compound & space group & system & functional & remark & result \\
\hline
BaPbHf2O6 & Pmm2 & N substituting for O (site 4 of 4), 16.7% N & LDA & doubtful: the moment doesn't fit the electron count, so bands are partly filled on this k-mesh & total magnetization of the cell 0.665 μB; maximum spin magnetic moment on a single atom 0.180 μB \\
MgZn2WO6 & R3 & Al substituting for Zn (3-fold site), 1 in 8 & PBEsol & - & total magnetization of the cell 0.991 μB; maximum spin magnetic moment on a single atom 0.142 μB \\
orthorhombic CaSn2O5 & Cmcm & neutral V(Sn), 48-atom simulation cell & AM05 & - & total magnetization of the cell 2 μB; maximum spin magnetic moment on a single atom 0.729 μB \\
CaN6 & Fddd & Se substituting for N (3-fold site), 2.08% Se & PBEsol & - & total magnetization of the cell 1 μB; maximum spin magnetic moment on a single atom 0.158 μB \\
orthorhombic CdZn5O6 & C222 & N(O) (next to 1 Cd and 3 Zn), 1-in-12 replacement & r2SCAN & - & total magnetization of the cell 1 μB \\
pyrite-type GeN2 & - & Ag(Ge), 1-in-16 replacement & mBJ & - & total magnetization of the cell 1 μB; maximum spin magnetic moment on a single atom 0.296 μB \\
RbGaCr2O8 & C2/m & Sr substituting for Rb, 1 in 4 & r2SCAN+rVV10 & - & total magnetization of the cell 1 μB; maximum spin magnetic moment on a single atom 0.330 μB \\
pyrite-type lead dioxide & - & Al(Pb), 1-in-16 replacement & r2SCAN+rVV10 & - & total magnetization of the cell 1.069 μB; maximum spin magnetic moment on a single atom 0.489 μB \\
tetragonal CuPN2 & I-42d & Fe(Cu), 1-in-8 replacement & r2SCAN+rVV10 & - & total magnetization of the cell 3 μB; maximum spin magnetic moment on a single atom 2.564 μB \\
Cu2CdSiSe4 & Pmn21 & Bi substituting for Cd, 1 in 4 & PBEsol+D3(BJ) & - & total magnetization of the cell 0.958 μB; maximum spin magnetic moment on a single atom 0.381 μB \\
tetragonal CuAsO4 & I-4 & neutral H(i), 24-atom simulation cell & SCAN+rVV10 & - & total magnetization of the cell 1 μB; maximum spin magnetic moment on a single atom 0.705 μB \\
orthorhombic zinc metasilicate (ZnSiO3) & Ibam & Mn(Zn), 1-in-8 replacement & r2SCAN & - & total magnetization of the cell 5 μB; maximum spin magnetic moment on a single atom 4.199 μB \\